## AuC4CuRb4 (space group R-3m, #166)
HSE06 results
computed energy band gap: 3.23 eV

## FNSr2 (space group R-3m, #166)
HSEsol results
volume: 18.3 Å3/atom